Relaxed structures from a DFT study of interstitial Na at the perfect screw dislocation in SiC (F-43m)

They can include metastable forms and reference structures, such as a clean host or a free molecule. Learned potentials proposed many of the starting structures, and made any amorphous part.

The defect in the dipole's cell (C288NaSi288, charge +3), relaxed in r2SCAN:
577
Lattice="16.3671 -15.1168 1.5399 15.8743 15.1168 -1.5401 0 0 12.3218" pbc="T T T"
Si 23.153 7.879 -0.753
C 10.638 7.193 -0.574
C 21.361 7.274 -0.599
Si 10.64 5.304 -0.52
Si 12.42 7.83 -0.468
Si 19.551 10.428 -0.465
C 14.233 4.708 -0.38
C 19.578 4.764 -0.438
Si 16.001 5.362 -0.376
C 15.999 7.245 -0.412
Si 17.774 7.897 -0.443
C 12.417 9.72 -0.444
C 17.77 9.781 -0.403
Si 14.194 10.366 -0.372
Si 14.254 2.823 -0.267
C 14.173 12.255 -0.266
Si 15.941 12.911 -0.232
C 21.349 -0.275 0.04
Si 17.857 0.342 -0.028
Si 31.339 0.308 0.002
C 15.878 14.797 -0.042
C 10.924 -0.394 0.053
Si 26.061 0.266 0.051
Si 4.426 0.367 0.066
Si 22.963 0.523 0.136
C 19.767 -2.806 0.333
Si 10.877 -2.28 0.299
C 4.375 2.247 0.297
Si 27.726 2.806 0.324
Si 21.535 -2.175 0.414
C 25.933 2.15 0.436
C 9.129 -2.991 0.524
Si 6.148 2.864 0.505
Si 9.097 -4.815 0.6
C 6.143 4.751 0.586
C 23.403 -5.347 0.678
Si 24.063 5.379 0.703
C 24.065 7.245 0.738
C 7.285 -5.362 0.838
Si 7.937 5.33 0.82
C 7.943 7.222 0.776
Si 25.203 -4.786 0.929
C 22.257 4.804 0.919
Si 9.742 7.805 0.934
C 25.205 -2.894 1.025
Si 22.213 2.973 0.995
Si 20.457 7.916 0.981
C 20.46 9.799 1.03
Si 5.425 -2.136 1.141
C 8.272 -0.464 1.122
C 9.804 2.142 1.077
C 11.55 4.682 1.066
Si 13.325 5.326 1.133
Si 18.67 5.397 1.11
C 13.32 7.213 1.091
C 18.677 7.275 1.081
Si 15.096 7.862 1.127
Si 11.529 10.325 1.091
C 3.653 -2.8 1.196
Si 26.983 -2.273 1.224
C 20.477 2.269 1.231
Si 11.571 2.793 1.18
C 16.904 4.739 1.175
C 15.091 9.748 1.16
Si 16.866 10.4 1.163
C 15.16 2.194 1.313
Si 16.913 2.857 1.287
C 16.841 12.285 1.274
C 26.945 -0.381 1.514
Si 1.757 0.339 1.541
Si 9.947 0.265 1.466
Si 15.219 0.31 1.522
Si 20.443 0.39 1.506
C 13.475 -0.351 1.566
C 5.321 -0.258 1.574
C 18.744 -0.291 1.572
Si 28.713 0.283 1.558
C 15.409 -12.923 1.741
Si 17.182 -12.267 1.768
C 17.082 -2.833 1.782
Si 13.517 -2.236 1.754
Si 18.839 -2.184 1.805
C 28.621 2.166 1.807
Si 3.479 2.873 1.84
C 17.156 -10.38 1.877
Si 13.591 -9.784 1.914
Si 18.933 -9.737 1.942
Si 15.351 -7.255 1.921
C 15.337 -5.369 1.887
Si 17.109 -4.724 1.89
C 11.756 -2.887 1.856
C 11.803 -10.43 1.977
C 13.571 -7.901 1.954
C 18.926 -7.847 1.971
C 20.706 -5.319 2.027
Si 11.766 -4.769 1.959
Si 8.182 -2.248 2.01
Si 9.99 -7.275 2.119
Si 20.708 -7.217 2.071
C 9.987 -5.404 2.121
C 22.509 -2.789 2.071
Si 7 0.442 2.106
C 7.054 2.306 2.098
Si 25.02 2.817 2.084
Si 22.498 -4.715 2.158
C 24.978 4.694 2.158
Si 23.154 7.894 2.332
Si 6.377 -4.691 2.441
C 23.183 2.266 2.428
C 8.858 4.691 2.432
C 26.118 -5.437 2.475
C 6.387 -2.794 2.537
Si 8.858 2.799 2.498
Si 21.345 5.421 2.494
C 10.642 7.188 2.515
C 21.36 7.287 2.49
Si 24.321 -2.296 2.57
C 19.574 4.776 2.646
Si 10.645 5.303 2.565
Si 12.423 7.825 2.616
Si 17.77 7.897 2.639
C 12.422 9.711 2.641
Si 19.547 10.424 2.617
C 27.896 -2.903 2.737
Si 23.075 0.452 2.745
C 14.227 4.704 2.701
Si 15.997 5.36 2.705
C 15.995 7.244 2.669
C 17.767 9.779 2.679
Si 14.197 10.363 2.711
Si 2.734 -2.174 2.8
Si 29.662 -2.243 2.837
C 12.477 2.16 2.786
Si 14.244 2.817 2.814
Si 19.561 2.906 2.757
C 14.181 12.25 2.819
C 17.82 2.232 2.854
Si 15.946 12.911 2.853
C 29.629 -0.354 3.035
C 2.636 -0.293 3.048
C 15.893 14.797 3.048
C 10.731 -0.376 3.138
C 16.126 -0.321 3.099
C 21.43 -0.261 3.096
Si 12.529 0.279 3.052
Si 17.855 0.349 3.064
Si 26.122 0.27 3.131
Si 31.375 0.308 3.077
Si 4.371 0.359 3.137
C 18.078 -12.892 3.286
Si 14.523 -12.294 3.319
C 14.42 -2.865 3.312
Si 16.177 -2.21 3.286
C 14.484 -10.409 3.43
Si 16.263 -9.76 3.427
Si 14.439 -4.751 3.419
C 19.77 -2.803 3.409
Si 10.834 -2.251 3.38
C 4.374 2.248 3.378
Si 27.726 2.805 3.407
C 19.828 -10.36 3.49
C 16.248 -7.873 3.462
Si 12.676 -7.28 3.512
Si 18.026 -7.231 3.495
C 12.667 -5.399 3.485
C 18.015 -5.339 3.456
Si 19.792 -4.707 3.522
Si 21.54 -2.18 3.489
C 24.44 -0.48 3.469
C 25.94 2.145 3.506
Si 10.907 -9.797 3.564
Si 21.609 -9.734 3.631
C 10.89 -7.924 3.613
C 21.608 -7.849 3.642
C 9.046 -2.819 3.601
Si 6.138 2.919 3.596
Si 9.066 -4.737 3.678
C 6.139 4.779 3.673
Si 23.401 -7.263 3.801
C 23.408 -5.37 3.754
Si 24.067 5.353 3.765
C 24.062 7.229 3.81
C 7.279 -5.341 3.921
Si 7.941 5.335 3.902
C 7.944 7.223 3.858
Si 25.226 -4.848 3.984
C 25.261 -3.009 4.05
C 22.266 4.755 3.98
Si 9.742 7.805 4.023
Si 22.224 2.9 4.068
Si 20.451 7.916 4.064
C 20.452 9.793 4.114
Si 5.425 -2.156 4.221
C 9.784 2.115 4.181
C 11.544 4.672 4.153
Si 13.322 5.321 4.218
Si 18.665 5.399 4.192
C 13.318 7.209 4.177
C 18.672 7.275 4.164
Si 15.095 7.861 4.211
C 15.09 9.747 4.246
Si 11.529 10.317 4.175
Si 16.866 10.401 4.247
C 3.65 -2.809 4.276
Si 27.021 -2.301 4.282
C 20.477 2.262 4.301
Si 11.561 2.779 4.271
C 16.9 4.74 4.256
C 15.155 2.194 4.39
Si 16.907 2.859 4.367
C 16.842 12.287 4.36
C 27.071 -0.402 4.533
C 13.467 -0.355 4.613
C 5.26 -0.292 4.632
Si 1.769 0.34 4.634
Si 15.207 0.308 4.585
Si 28.775 0.276 4.618
Si 6.981 0.416 4.624
Si 20.497 0.403 4.56
C 18.783 -0.29 4.654
Si 9.899 0.24 4.725
C 15.422 -12.922 4.822
Si 17.189 -12.267 4.848
Si 13.51 -2.24 4.823
C 11.75 -2.896 4.913
C 17.088 -2.83 4.864
Si 18.849 -2.186 4.887
C 28.631 2.159 4.881
Si 3.481 2.873 4.924
C 17.158 -10.381 4.958
Si 13.59 -9.784 4.996
Si 18.934 -9.739 5.023
C 13.571 -7.901 5.037
Si 15.351 -7.255 5.003
C 15.338 -5.368 4.97
Si 11.763 -4.776 5.028
Si 17.111 -4.723 4.972
C 11.804 -10.431 5.061
C 18.924 -7.852 5.051
Si 20.706 -7.228 5.149
C 20.7 -5.334 5.103
C 22.49 -2.834 5.127
C 24.42 -0.512 5.12
Si 24.998 2.813 5.145
Si 9.986 -7.283 5.18
C 9.982 -5.409 5.169
Si 22.488 -4.74 5.227
C 7.043 2.238 5.157
C 24.973 4.691 5.234
Si 8.175 -2.3 5.268
Si 23.152 7.876 5.408
Si 6.366 -4.704 5.531
Si 24.312 -2.357 5.466
C 23.167 2.245 5.535
C 8.848 4.689 5.513
C 26.116 -5.438 5.565
C 6.367 -2.821 5.641
C 8.264 -0.472 5.611
Si 8.838 2.794 5.577
Si 21.345 5.402 5.566
C 10.637 7.192 5.602
C 21.359 7.27 5.56
C 19.571 4.765 5.721
Si 10.639 5.303 5.65
Si 12.42 7.827 5.702
Si 17.772 7.898 5.722
C 12.415 9.714 5.73
Si 19.549 10.429 5.699
C 27.897 -2.915 5.818
Si 19.555 2.895 5.836
C 14.232 4.708 5.784
Si 15.999 5.362 5.788
C 15.997 7.246 5.752
C 17.769 9.782 5.762
Si 14.192 10.362 5.797
Si 2.737 -2.169 5.885
Si 29.662 -2.248 5.921
Si 23.087 0.447 5.87
C 12.496 2.163 5.869
C 17.812 2.226 5.928
Si 14.252 2.823 5.896
C 14.17 12.25 5.908
Si 15.938 12.909 5.938
Si 26.077 0.234 6.006
C 29.641 -0.359 6.118
C 2.664 -0.286 6.141
Si 12.612 0.279 6.131
Si 17.84 0.343 6.134
C 15.879 14.795 6.136
C 10.922 -0.394 6.215
C 16.104 -0.322 6.168
C 21.434 -0.287 6.215
Si 31.379 0.307 6.163
Si 4.427 0.368 6.23
C 18.082 -12.891 6.369
Si 14.528 -12.294 6.398
C 14.409 -2.863 6.39
Si 16.169 -2.21 6.363
C 14.486 -10.41 6.509
Si 16.264 -9.761 6.507
C 16.248 -7.874 6.543
C 18.016 -5.342 6.537
Si 14.433 -4.75 6.499
C 19.776 -2.809 6.487
Si 10.875 -2.281 6.461
C 4.376 2.248 6.46
Si 27.71 2.783 6.471
C 19.83 -10.358 6.572
Si 10.898 -9.796 6.642
Si 12.669 -7.278 6.592
Si 18.026 -7.233 6.575
C 12.657 -5.395 6.566
Si 19.793 -4.713 6.601
Si 21.555 -2.211 6.566
C 25.91 2.102 6.552
Si 21.608 -9.727 6.722
C 10.881 -7.914 6.693
C 21.607 -7.844 6.727
C 9.127 -2.992 6.685
Si 6.149 2.866 6.668
C 6.144 4.754 6.748
C 23.401 -5.362 6.831
Si 9.095 -4.817 6.761
Si 24.062 5.354 6.843
Si 23.401 -7.258 6.883
C 7.94 7.231 6.94
C 24.062 7.229 6.892
C 7.283 -5.364 6.998
Si 25.202 -4.796 7.048
Si 7.937 5.336 6.983
C 25.206 -2.908 7.079
Si 22.221 2.929 7.131
C 22.257 4.772 7.062
Si 9.731 7.831 7.101
Si 20.458 7.91 7.143
C 9.804 2.143 7.24
C 11.55 4.684 7.233
C 18.677 7.273 7.243
C 20.461 9.795 7.191
Si 26.99 -2.293 7.336
Si 5.424 -2.135 7.305
C 8.271 -0.464 7.284
Si 11.571 2.794 7.345
C 16.904 4.738 7.337
Si 13.326 5.327 7.298
Si 18.671 5.394 7.273
C 13.32 7.214 7.258
Si 15.096 7.862 7.293
C 15.089 9.747 7.328
Si 11.513 10.34 7.256
Si 16.864 10.399 7.328
C 3.651 -2.8 7.361
C 20.469 2.252 7.372
C 16.837 12.283 7.442
C 26.983 -0.406 7.517
C 15.158 2.193 7.475
Si 16.911 2.856 7.45
Si 9.946 0.265 7.628
Si 20.421 0.378 7.639
C 13.471 -0.353 7.727
C 5.32 -0.257 7.738
C 18.732 -0.302 7.712
Si 1.757 0.339 7.711
Si 15.214 0.308 7.684
Si 28.735 0.275 7.661
C 15.422 -12.923 7.903
Si 17.189 -12.266 7.93
C 17.083 -2.838 7.94
Si 13.515 -2.238 7.916
C 17.158 -10.38 8.039
C 15.335 -5.373 8.048
C 11.754 -2.89 8.017
Si 18.841 -2.192 7.963
C 28.615 2.155 7.953
Si 3.479 2.874 8.003
C 11.793 -10.446 8.135
Si 13.583 -9.792 8.073
Si 18.934 -9.738 8.103
C 13.566 -7.908 8.114
C 18.925 -7.85 8.132
Si 15.347 -7.259 8.082
Si 11.764 -4.773 8.12
Si 17.108 -4.728 8.051
Si 20.706 -7.221 8.231
C 20.7 -5.328 8.185
C 22.491 -2.822 8.207
Si 8.181 -2.249 8.171
Si 24.99 2.804 8.207
Si 9.986 -7.283 8.277
C 9.985 -5.41 8.281
Si 22.488 -4.73 8.31
Si 7 0.444 8.269
C 7.054 2.308 8.26
C 24.968 4.685 8.309
Si 22.929 0.417 8.454
Si 23.156 7.885 8.486
C 26.092 -5.389 8.641
Si 6.377 -4.693 8.602
Si 24.294 -2.299 8.562
C 24.428 -0.47 8.611
C 23.15 2.251 8.595
C 8.858 4.698 8.594
C 21.364 7.272 8.646
C 6.387 -2.796 8.699
Si 8.858 2.803 8.66
Si 10.642 5.315 8.727
Si 21.354 5.4 8.65
C 10.635 7.209 8.676
C 19.579 4.764 8.804
C 15.998 7.242 8.831
Si 12.419 7.836 8.779
Si 17.773 7.894 8.801
C 12.41 9.726 8.805
C 17.769 9.776 8.84
Si 19.549 10.421 8.777
C 27.856 -2.886 8.901
C 12.479 2.159 8.948
Si 19.567 2.892 8.916
C 14.229 4.703 8.864
Si 15.999 5.358 8.868
Si 14.189 10.368 8.874
Si 2.731 -2.175 8.966
Si 29.633 -2.241 9.003
C 17.822 2.225 9.011
Si 14.246 2.816 8.977
C 14.161 12.257 8.983
Si 15.932 12.911 9.016
Si 26.139 0.243 9.053
C 29.572 -0.353 9.201
C 2.632 -0.294 9.217
C 21.408 -0.277 9.21
Si 12.53 0.278 9.214
Si 17.856 0.341 9.223
Si 31.344 0.306 9.246
C 15.866 14.796 9.214
C 10.731 -0.377 9.3
C 16.125 -0.324 9.254
Si 4.369 0.359 9.302
Si 16.177 -2.212 9.445
C 18.079 -12.892 9.45
Si 14.519 -12.297 9.474
C 14.42 -2.868 9.471
Si 10.834 -2.252 9.541
C 4.373 2.249 9.541
C 14.48 -10.412 9.589
Si 16.261 -9.762 9.587
C 16.246 -7.875 9.623
C 12.665 -5.403 9.645
C 18.015 -5.341 9.617
Si 14.438 -4.753 9.58
C 19.774 -2.808 9.567
Si 21.545 -2.175 9.629
C 25.932 2.14 9.618
Si 27.711 2.802 9.553
C 19.83 -10.357 9.652
Si 10.897 -9.806 9.719
Si 12.672 -7.284 9.672
Si 18.025 -7.232 9.656
Si 19.792 -4.707 9.682
Si 21.61 -9.729 9.793
C 10.887 -7.929 9.772
C 21.608 -7.842 9.805
Si 9.066 -4.74 9.838
C 9.046 -2.821 9.761
Si 6.138 2.922 9.758
C 6.139 4.784 9.835
C 23.396 -5.347 9.918
Si 24.062 5.355 9.919
Si 23.399 -7.247 9.965
C 7.942 7.237 10.019
C 24.063 7.23 9.969
C 7.28 -5.347 10.079
Si 25.187 -4.763 10.149
Si 7.941 5.343 10.063
C 25.174 -2.856 10.214
Si 22.225 2.886 10.233
C 22.27 4.748 10.151
Si 9.732 7.836 10.179
Si 20.455 7.91 10.222
C 9.785 2.116 10.341
C 11.545 4.674 10.309
C 13.319 7.212 10.333
C 18.676 7.27 10.323
C 20.454 9.789 10.272
Si 11.514 10.348 10.335
C 3.652 -2.812 10.437
Si 26.958 -2.261 10.446
Si 5.426 -2.158 10.381
Na 24.221 0.762 10.423
Si 11.562 2.78 10.43
C 16.905 4.737 10.417
Si 13.323 5.323 10.376
Si 18.671 5.392 10.352
Si 15.097 7.862 10.37
C 15.09 9.748 10.402
Si 16.867 10.4 10.404
C 20.48 2.252 10.462
Si 16.914 2.855 10.528
C 16.842 12.286 10.515
C 15.16 2.192 10.551
C 26.885 -0.368 10.681
Si 15.213 0.306 10.746
Si 20.512 0.386 10.713
C 13.472 -0.356 10.774
C 5.262 -0.293 10.793
C 18.782 -0.291 10.798
Si 1.754 0.338 10.798
Si 28.676 0.285 10.778
Si 6.982 0.416 10.784
Si 9.901 0.241 10.885
C 15.409 -12.925 10.983
Si 17.182 -12.269 11.009
C 17.088 -2.832 11.023
Si 13.512 -2.24 10.983
Si 18.849 -2.183 11.043
C 28.606 2.166 11.04
C 17.156 -10.382 11.119
C 15.337 -5.369 11.131
Si 17.111 -4.724 11.132
C 11.751 -2.896 11.073
Si 3.477 2.873 11.085
C 11.797 -10.432 11.218
Si 13.585 -9.786 11.154
Si 18.933 -9.738 11.184
C 13.569 -7.902 11.197
C 18.925 -7.849 11.212
Si 15.35 -7.256 11.163
Si 11.763 -4.775 11.188
Si 9.986 -7.282 11.339
Si 20.707 -7.22 11.311
C 9.983 -5.409 11.329
C 20.701 -5.324 11.268
C 22.483 -2.793 11.305
C 7.043 2.239 11.318
Si 22.485 -4.711 11.396
Si 8.176 -2.3 11.428
Si 25.011 2.91 11.394
C 24.978 4.743 11.409
C 26.094 -5.382 11.724
Si 6.368 -4.706 11.69
Si 8.838 2.794 11.737
C 8.849 4.689 11.671
Si 21.35 5.408 11.726
C 6.369 -2.823 11.8
Si 24.274 -2.282 11.764
C 8.266 -0.472 11.77
C 23.152 2.279 11.768
C 27.859 -2.876 11.984
Si 2.737 -2.17 12.042
C 12.498 2.162 12.028
Si 19.566 2.891 11.997
Si 29.634 -2.236 12.083
C 17.82 2.225 12.092
C 24.371 -0.487 12.266
C 2.663 -0.287 12.297
C 16.114 -0.321 12.331
C 29.567 -0.348 12.284
Si 12.615 0.279 12.291
C 18.075 -12.892 12.53
Si 16.172 -2.208 12.523
Si 14.514 -12.296 12.557
C 14.412 -2.86 12.551
C 14.481 -10.411 12.669
C 19.829 -10.358 12.733
Si 16.261 -9.761 12.667
C 16.247 -7.875 12.703
Si 18.026 -7.232 12.736
C 12.66 -5.39 12.726
C 18.016 -5.34 12.699
Si 14.436 -4.747 12.66
Si 10.914 -9.776 12.804
Si 12.674 -7.272 12.753
Si 19.792 -4.705 12.765
Si 21.608 -9.725 12.883
C 10.887 -7.901 12.854
C 21.608 -7.839 12.889
Si 23.401 -7.248 13.047
